First-principles data

## orthorhombic Sr2PdO4 (No. 55)
GGA-PBEsol results
calculated band gap Eg: 0.54 eV

## Y6Rh5Ga (Immm), (001) surface, 7.2 Å film
r2SCAN+rVV10 results
calculated band gap Eg: 0.00 eV

## LaCu2P2 (I4/mmm)
MVS results
calculated band gap Eg: 0.00 eV

## CdS (R3m), (11-20) surface, 6.2 Å film
HSE12s results
calculated band gap Eg: 2.96 eV
measured: bulk CdS (hexagonal, P63mc): band gap = 2.42 eV

## monoclinic InGa2AlO6 (No. 15), (001) surface, 5.2 Å film
HSE06 results
calculated band gap Eg: 3.42 eV

## monoclinic Ga4Se3S (No. 8)
LDA results
calculated band gap Eg: 0.90 eV

## cubic Fr2ScInCl6 (No. 225)
HSE06 results
calculated band gap Eg: 3.94 eV

## rhombohedral MgCdHg2Te4 (No. 160), (11-20) surface, 6.9 Å film
HSE06 results
calculated band gap Eg: 1.90 eV

## monoclinic Mg5Se3STe (No. 8)
M06 results
calculated band gap Eg: 3.12 eV

## Rh2Ni3 (Immm), (001) surface, 19.2 Å film
HSE12s results
calculated band gap Eg: 0.00 eV

## orthorhombic Zr2Ru3PdSi3 (No. 38)
GGA-PBEsol results
calculated band gap Eg: 0.00 eV

## CoNi2Al2, thin film exposing the (001) face, about 7 Å thick (on the ordered crystal's own axes), with Ag for the outermost Ni
HSE12s results
calculated band gap Eg: 0.00 eV